PBE run on Pb3Si2C3, nanosheet finished: density of states within about 0.4 eV of the Fermi level = 0.214 states/eV per atom
SevenNet-0 (machine-learned potential) run on ordered Hf0.5Zr0.5GeO4 (I-4) finished: transverse speed of sound in a polycrystal = 3.365 km/s, elastic Debye temperature = 510.0 K